{"formula": "shorted FeCAP made of (001)-oriented Pca21 Hf0.5Zr0.5O2 and (111)-oriented, tantalum-terminated TaN electrodes", "case": "8 cation planes thick, ordered alloy, rock-salt TaN strained to fit the film, abrupt single-domain model, polarization counted from cubic fluorite, with 1 O added for each outermost cation at its top interface, polarized away from the top interface", "xc": "PBEsol on r2SCAN+rVV10 geometries", "remark": "not checked against measurements; an electrode reconstructed in the reference capacitor", "change in electron barrier height at the top interface relative to the stoichiometric interface [eV]": -0.12}
{"formula": "the reaction Ir(C2H4)2(Cp)* → Ir(cyclo[CCHCHCHCH])(C2H4)2* + H* on Si-terminated IrSi(011) (axes b < a < c)", "xc": "harmonic transition-state theory on r2SCAN+rVV10//rev-vdW-DF2", "remark": "the same calculation in rev-vdW-DF2 missed its lab check on barriers; the barrier may be far too high, as the path may not begin at the reactant's lowest pose", "log10(k_1/s⁻¹), forward step, T = 200 °C": 0.1, "log10(k_1/s⁻¹), forward step, T = 300 °C": 2.6, "log10(k_1/s⁻¹), forward step, T = 400 °C": 4.3, "log10 of the reactive sticking coefficient at 300 °C": 0.0}
{"formula": "GaInZnO4", "sg": "R3m, No. 160", "case": "substitutional cerium on the gallium site (Ce_Ga), ordered model, q = +1, n_def = 1×10²⁰ cm⁻³, T = 300 K, BTE-RTA without phonon-carrier scattering", "xc": "HSE06 (partly with r2SCAN force constants) + T-matrix and Boltzmann transport", "remark": "the same calculation in r2SCAN missed its lab check on dopants that give free carriers; the defect's scattering is probably a little low; the real, disordered material conducts heat much less well", "50% accumulation frequency of the lattice thermal conductivity [THz]": 1.4, "MFP at the 50% point of the phonon thermal conductivity accumulation function [nm]": 230}
{"formula": "cubic rocksalt (B1) AlN with strontium and germanium substituting 8.33% and 8.33% of the cations, respectively", "case": "zero external stress, random alloy modelled by one Al40Sr4Ge4N48 SQS", "xc": "DFT (PBEsol)", "remark": "not checked against measurements", "a-axis length [Å]": 4.183}
{"formula": "bond-breaking step that turns adsorbed HfH(NH2)Cl into adsorbed Hf(NH2)Cl plus hydrogen adatom on Hf/N-terminated HfN(100)", "xc": "harmonic transition-state theory on RPBE//rev-vdW-DF2", "log10(k_1/s⁻¹), forward step, T = 200 °C": 6.1, "log10(k_1/s⁻¹), forward step, T = 300 °C": 7.4, "log10(k_1/s⁻¹), forward step, T = 400 °C": 8.3, "log10 of the reverse reaction rate per site in s⁻¹ at unit coverages and 300 °C": 9.1}
{"formula": "GaP (space group F-43m) doped with 7.7×10²⁰ cm⁻³ Te occupying 3.12% of the P sublattice", "case": "neutral dopants on a regular lattice, r2SCAN cell of the dopant-free crystal, SOC off", "xc": "TASK on r2SCAN geometries", "remark": "not checked against measurements", "Fermi level position above the conduction band edge of the undoped host in the rigid-band approximation (RBA) at the same electron count [eV]": 0.220, "g(E_F) of the undoped host in the rigid-band model at equal electron concentration [per eV per cm³]": 6.2e+21}
{"formula": "ZrHfO4", "sg": "Pc, No. 7", "case": "substitutional chromium on the hafnium site (Cr_Hf), polar orthorhombic, layer-by-layer Hf/Zr ordering on (001), defect charge -1, total spin 3/2, defect point group ≈ C1", "xc": "DD-PBE0 on HSE06 geometries", "total chromium spin population [electrons]": 2.88, "total hafnium spin population [electrons]": 0.01, "total oxygen spin population [electrons]": 0.09, "total zirconium spin population [electrons]": 0.02}
{"formula": "rhombohedral YOF", "case": "chromium in an interstitial position (Cr_i)", "xc": "r2SCAN with HSE06 band edges", "remark": "a lower state may be missing; less sure for a partly filled d or f shell; the host's gap may be too narrow", "(1+/2+) level relative to the valence band maximum [eV]": 4.34, "(1+/2+) level's depth below the conduction band minimum [eV]": 2.30, "(0/1+) level relative to the valence band maximum [eV]": 5.58, "donor ionization energy (0/1+) [eV]": 1.05}
{"formula": "gaseous Cu(NEtMe)", "case": "name: (ethylmethylamido)copper", "xc": "G0W0@ωB97X-D3(BJ)//ωB97X-D3(BJ)", "remark": "not checked against measurements", "ionisation energy of occupied level 13, counted from the highest, degenerate levels grouped [eV]": 18.7, "ionisation energy of occupied level 14, counted from the highest, degenerate levels grouped [eV]": 20.7, "ionisation energy of occupied level 15, counted from the highest, degenerate levels grouped [eV]": 23.4, "ionisation energy of occupied level 16, counted from the highest, degenerate levels grouped [eV]": 26.4}
{"formula": "α-cristobalite SiO2(101) with 4.9 single silanols per nm²", "case": "etch step (*O)3SiBr + HF(g) + H2O(g) → (*O)3SiF + HBr(g) + H2O(g) (HF replacing Br, with H2O as the proton's relay), 1.63 nm² cell", "xc": "HSE06-D3(BJ)//r2SCAN+rVV10 with a CCSD(T) cluster correction", "remark": "r2SCAN+rVV10 missed its lab check on barriers; a higher saddle may lie on the way; a lower path may exist; the saddle covers only part of the step", "reverse activation energy relative to the adsorbed products [eV]": 1.47}
{"formula": "InP (space group F-43m) doped with 3.1×10²⁰ cm⁻³ As occupying 1.56% of the P sublattice", "case": "periodic impurity array (q = 0), undoped r2SCAN+rVV10 latt. params., w/o SOC", "xc": "r2SCAN meta-GGA", "remark": "not checked against measurements", "rms electron–defect scattering matrix element of the dopant multiplied by supercell volume Ω, for q = 0.93 Å⁻¹ at 0.88 eV from the conduction band edge [eV Å³]": 11}
{"formula": "AlN(0001) under H coverage", "case": "neutral P atom on N's site, H atop 3 of 4 outermost atoms, 1.00 nm² lateral cell", "xc": "r2SCAN+rVV10", "change in the cell's outward dipole (with P in the fourth atomic layer, from the slab with P in the sixth atomic layer) [e Å]": -0.04}
{"formula": "HfSiO4 on Si(001)", "case": "O vacancy (charge +2; 2.8 Å into the amorphous HfSiO4 from the interface; nearest its centre are O at 1.9 Å, Hf at 2.2 Å and O at 2.7 Å) in a stack", "xc": "PBEsol on HSE06 geometries", "remark": "atoms' shifts narrowly missed their lab check; one small model of the interface", "initial-state O 1s binding energy shift due to the defect, for a single atom 1.9 Å from the defect centre [eV]": 1.73, "initial-state Hf 4f binding energy shift due to the defect, for a single atom 2.2 Å from the defect centre [eV]": 1.27, "initial-state O 1s binding energy shift due to the defect, for a single atom 2.7 Å from the defect centre [eV]": 0.79, "initial-state Hf 4f binding energy shift due to the defect, for a single atom 2.8 Å from the defect centre [eV]": 0.84, "initial-state O 1s binding energy shift due to the defect, for a single atom 2.8 Å from the defect centre [eV]": 0.54, "initial-state O 1s binding energy shift due to the defect, for a single atom 2.9 Å from the defect centre [eV]": 1.23}
{"formula": "InAs (110) surface, otherwise clean", "case": "reaction AsH3(g) + Cl* → AsH2* + HCl(g) (exchange with a surface group; the molecule's H atom bonds to the surface group's Cl atom, and the rest of the molecule stays on the surface) at a surface In atom, As-H at a neighbouring site, 1.57 nm² periodic surface cell", "xc": "r2SCAN+rVV10", "change in zero-point energy on adsorption, before reaction [eV]": 0.05, "difference in zero-point energy between the separated products and the separated reactants (products minus reactants) [eV]": -0.02}
{"formula": "gas-phase protolysis SiH(N(CH3)2)3 + CH3SH → Si(N(CH3)2)3(SCH3) + H2", "xc": "ωB97X-D3(BJ)", "length of the newly formed Si–S bond in the first product [Å]": 2.14, "Mayer's bond order for the new silicon-sulfur bond in the first-listed product": 1.12, "Si Hirshfeld charge (first product) [e]": 0.41, "d(H–H) of the new bond in the second product [Å]": 0.76, "bond order (Mayer) of the H-H bond created in the second product": 1.00}
{"formula": "Rh(100) with adsorbed cyclo-C(CHCH)CH(O)CHCHCH", "xc": "rev-vdW-DF2", "shortest C–Rh bond length between adsorbate and surface [Å]": 2.03, "shortest O–Rh bond length between adsorbate and surface [Å]": 2.04, "d_max(C-C) within the adsorbate [Å]": 1.52, "carbon–oxygen bond length in the adsorbate [Å]": 1.43}
{"formula": "amorphous In-Ga-Zn-O (In:Ga:Zn = 5:1:3)", "case": "O atom (neighbours Zn at 1.92 Å (which has 4 O), In at 2.06 Å (5 O), In at 2.18 Å (5 O), In at 2.59 Å (4 O); 3.6 Å from the defect) at an O vacancy (charge 0; the missing O was bonded to 2 In, 1 Ga and 1 Zn; nearest metals In at 1.7 Å, In at 1.9 Å, Zn at 2.6 Å, Ga at 3.2 Å and Ga at 3.3 Å)", "xc": "r2SCAN meta-GGA", "remark": "not checked against measurements; a learned potential made the glass; with the core hole its sign may differ", "initial-state contribution to the O 1s binding energy shift from the average over O atoms in the defect-free film [eV]": -0.24, "ΔE_B(O 1s, initial state) with respect to the same site in the defect-free cell [eV]": -0.50}
{"formula": "hydroxylated α-Al2O3(0001), with 15.3 bridging OH per nm²", "case": "band of the antisymmetric Al-C stretch of CH3 bonded to Al (one mode per cell) at the reacting site after the step O-SiMe3* + AlMe3 → O-AlMe2* + SiMe4 (earlier: SiMe3(NMe2) binds at O-H and loses NMe2 as HNMe2), 1.4 nm² cell", "xc": "DFT (PBEsol)", "remark": "not checked against measurements; the product may have lower forms; less sure, as it couples to atoms that were held; rough, from few k-points", "total in-plane IR intensity per cell (both components added) [km/mol]": 6.0}
{"formula": "6-cation-layer unsupported (101) slab of anatase TiO2 (space group I41/amd)", "case": "(2×1) surface supercell, unpassivated, 2 In_Ti + 1 V_O per 39 Å², dopants in the top cation layer", "xc": "LDA on r2SCAN+rVV10 geometries", "remark": "the same calculation in r2SCAN+rVV10 missed its lab check", "In segregation energy from the middle of the slab, negative values favourable [eV per In]": -0.289}
{"formula": "Al3Ru2", "sg": "I4/mmm, No. 139", "case": "sulfur in an interstitial position (S_i), lowest-energy site, S coordinated by 2 Al and 4 Ru", "xc": "r2SCAN meta-GGA", "remark": "rough, from a coarse k-mesh", "trace of the relaxation volume tensor [Å^3]": 20.7}
{"formula": "H2(ads) on (Al,Sc)-terminated Al3Sc(111) with preadsorbed Al (16.4 nm⁻²)", "case": "slab area 1.16 × 10⁻¹⁴ cm² per cell", "xc": "r2SCAN+rVV10//rev-vdW-DF2", "remark": "the same calculation in rev-vdW-DF2 missed its lab check on clean surfaces; it binds differently on the clean surface", "change in E_ads with respect to the pristine surface (positive = less strongly bound) [eV]": 0.25}
{"formula": "BN", "sg": "F-43m", "case": "B on N's site, net spin 1 μB at charge +1 and 2 μB at charge 0", "xc": "HISS", "remark": "the spin is unsure; a lower electronic state was found; such values missed their lab check", "full width at half maximum of the emission band at 0 K for electron capture at charge +1 [eV]": 0.95, "0 K emission peak width (FWHM) for capture of a VBM hole by the 0 charge state [eV]": 0.55}
{"formula": "shorted FeCAP made of (001)-oriented Pca21 Hf0.5Zr0.5O2 and (100)-oriented, oxygen-terminated RuO2 electrodes", "case": "8 cation planes thick, ordered alloy, rutile RuO2 strained to fit the film, abrupt single-domain model, polarization counted from cubic fluorite, with 1/2 O removed for each outermost cation at its top interface, polarized away from the top interface, at the interface that the polarization points away from", "xc": "r2SCAN+rVV10", "remark": "not checked against measurements; the film reconstructed here", "area-normalised count of contacts from film hafnium to electrode oxygen [per nm²]": 5.0, "shortest contact distance between film Hf and electrode O atoms [Å]": 2.08, "mean contact distance between the film's hafnium and the electrode's oxygen atoms [Å]": 2.11, "area-normalised count of contacts from film zirconium to electrode ruthenium [per nm²]": 7.6, "shortest contact distance between film Zr and electrode Ru atoms [Å]": 2.89, "mean contact distance between the film's zirconium and the electrode's ruthenium atoms [Å]": 3.37}
{"formula": "Cu", "sg": "Fm-3m, No. 225", "case": "substitutional-interstitial Ir-N pair (Ir on the Cu site), 3.16 Å pair in a 108-site cell, 3 host atoms common to both first shells, N–Cu coordination number 6", "xc": "r2SCAN meta-GGA", "remark": "not checked against measurements", "binding energy E_b (positive values indicate an attractive interaction) [eV]": -0.144}
{"formula": "Ti2CN", "sg": "I4_1/amd, No. 141", "case": "iridium in an interstitial position (Ir_i), alloy with an ordered atomic arrangement", "xc": "PBEsol on r2SCAN geometries", "remark": "not checked against measurements", "heat of solution of Ir from bulk iridium [eV]": 9.75}
{"formula": "interstitial O near the interface of Al2O3 on cation-terminated In0.5Ga0.5As(001)", "case": "6.0 Å into the In0.5Ga0.5As from interface 2, the lower cation-terminated (001) face of In0.5Ga0.5As against Al2O3, bonded to 1 As + 1 Ga + 1 In at charge +2, bonded to 2 Ga + 2 In at charge -2", "xc": "HSE06 hybrid DFT", "remark": "one site in one model; a metastable level; its depth differs with its charge; this method missed its lab check; includes rebonding", "ΔQ = (Σ m_i ΔR_i²)^½ between charge states +2 and +1 [amu^½ Å]": 25.3}
{"formula": "Si", "case": "pair made of a substitutional carbon atom and sodium in an interstitial position (C_Si–Na_i), net magnetization 1 μB (q = 0), 0 μB (q = -1)", "xc": "HISS", "remark": "one charge is never the lowest (negative U); the pair isn't bound at some charges; such barriers missed their lab check, and real ones can be far lower", "classical barrier for electron capture at charge state 0 (configuration-coordinate diagram) [eV]": 0.06, "E_b (Marcus), electron capture, q = 0 [eV]": 0.03, "Marcus hole-capture barrier, q = -1 [eV]": 0.75}
{"formula": "Ni2Si", "sg": "Pnma, No. 62", "case": "substitutional gallium on the silicon site (Ga_Si), chemical-potential range limited by precipitation of the pure elements or by vacancies forming spontaneously, without other compounds as competing phases", "xc": "RPBE on r2SCAN geometries", "remark": "not checked against measurements", "dissolution energy of Ga from bulk Ga (Ni-rich) [eV]": -1.08, "dissolution energy of Ga from bulk Ga (Si-rich) [eV]": 0.46}
{"formula": "the reaction CH3NC* → CH2NC* + H* on Si/Ti-terminated C54-TiSi2(131) (axes a < b < c)", "xc": "r2SCAN+rVV10//rev-vdW-DF2", "remark": "the same calculation in rev-vdW-DF2 missed its lab check", "transition-state energy relative to the adsorbed reactant [eV]": 0.87}
{"formula": "aminated monoclinic HfO2(001), with 3.8 bridging NH2 and 3.8 bridging OH per nm², then modified (added HF: 5.7 per nm²)", "case": "recoil ejection of F from the surface, individual trajectory of fluorine recoiling perpendicularly outward from 2.32 Å below the slab's highest atom, initial kinetic energy 8.616 eV, 1 F–Hf bond to the surface, 0 K, 1.06 nm² cell", "xc": "r2SCAN molecular dynamics", "remark": "the fragment may still share charge with the slab where its flight was stopped", "perpendicular kinetic energy E_⊥ of F at 5.87 fs [eV]": 7.70, "perpendicular kinetic energy E_⊥ of F at 12.2 fs [eV]": 6.48, "perpendicular kinetic energy E_⊥ of F at 17.88 fs [eV]": 5.75, "perpendicular kinetic energy E_⊥ of F at 25.07 fs [eV]": 5.24, "perpendicular kinetic energy E_⊥ of F at 31.29 fs [eV]": 4.89, "perpendicular kinetic energy E_⊥ of F at 39.08 fs [eV]": 4.48}
{"formula": "clean (-111) face of ZrO2 in the monoclinic phase", "case": "C atom (in C12H29N3Ta; bonded to N and 3 C) of reacted Ta(NtBu)(NEt2)3 (split into C12H29N3Ta (on O and Zr) and C4H10N (on Zr)), adsorbate coverage of 0.56 per nm²", "xc": "PBEsol ΔSCF on r2SCAN+rVV10 geometries", "remark": "not checked against measurements; other products may be lower", "core-level C 1s binding-energy shift (relative to C bonded to N and 3 C in gaseous Ta(NtBu)(NEt2)3) [eV]": 0.29}
{"formula": "free-standing HfO2 slab (parent phase: antipolar orthorhombic Pbca, orientation: (001), cation layers: 6)", "case": "orientation indexed to a 10.0 × 5.2 × 5.0 Å cell, clean slab, 1 substitutional Al at Hf sites with 1 interstitial H in each 52 Å² lateral cell, dopants one cation layer below the surface", "xc": "one-shot HSE06 on r2SCAN+rVV10 orbitals and geometries", "remark": "not checked against measurements; includes a lasting rearrangement of the host; includes a move of the H to the surface; the k-mesh can miss a band edge", "depth of the valence band maximum below the vacuum level of the face near the dopants [eV]": 6.82, "ionisation energy of the far face [eV]": 7.84, "electron affinity of the surface near the dopants [eV]": 1.59, "electron affinity of the far surface [eV]": 2.61, "computed band gap (counting any surface states) [eV]": 5.2}